We ran PBEsol on a (1 0 1) slab of Hf2Rh2In (space group P4/mbm, no. 127) (10.3 Å film) and found that its surface energy is 1.95 J m⁻².

We ran TM on Ge substituting for Pb (6-fold site) in Pd3Pb2Se2 (space group R-3m) (1 in 8) and found that its N(E) within ~0.4 eV of EF is 0.387 states/eV per atom.

When a neutral Mg-on-Si antisite in MgAg2SiS4 (space group I-42m) (32-atom cell) is calculated with PBEsol+D3(BJ) (remark: doubtful: the moment doesn't fit the electron count, so bands are partly filled on this k-mesh), the total spin magnetic moment of the cell is 1.034 Bohr magnetons and the highest spin moment of any atom is 0.058 Bohr magnetons.

When a (11-20) slab of Nb3WC4 (space group R-3m, no. 166) (6.3 Å film) is calculated with r2SCAN, the mean nearest-neighbor separation is 2.083 Å, the distance between the top and bottom atomic planes of the slab is 4.746 Å and the shortest nearest-neighbor distance is 1.998 Å.

We ran SevenNet-l3i5 (machine-learned potential) on Nb3FeNi (space group Fmmm) and found that its formation energy per atom is 0.00 eV/atom.

We ran r2SCAN on a (1 1 0) slab of Zr3ZnIn2 (space group P4/mmm, no. 123) (8.7 Å film) and found that its mean nearest-neighbor separation is 2.970 Å, its distance between the top and bottom atomic planes of the slab is 6.908 Å and its shortest nearest-neighbor distance is 2.847 Å.

We ran HSE06 on a (11-20) slab of Sc4Au2AgGa (space group R-3m, no. 166) (9.5 Å film) (remark: doubtful: it includes the strain energy of another functional's geometry) and found that its surface energy is 1.22 J m⁻².

When Ta2WMoS8 (space group P-6m2) is calculated with r2SCAN+D3(BJ), the lattice constant a is 3.247 Å and the c lattice constant is 24.55 Å.

We ran r2SCAN on ZrAuAl2 (space group Cmcm, no. 63) and found that its volume is 17.8 A^3/atom.

When lithium selenate (space group P4_122, no. 91) is calculated with DD-PBE0, the theoretical band gap Eg is 4.91 eV.

We ran HSE06 on a C substitutional on N (CN) (site 1 of 5) in Ga3Al3N5P (space group Cm, no. 8) (1 in 15) and found that its theoretical width of the largest electronic gap close to EF is 0.782 eV and its theoretical E_LUMO − E_HOMO is 0.000 eV.

We ran mBEEF on a (1 1 0) slab of TaPd2Zn (space group P4/mmm, no. 123) (4.0 Å film) (remark: doubtful: it includes the strain energy of another functional's geometry) and found that its surface energy is 1.87 J m⁻².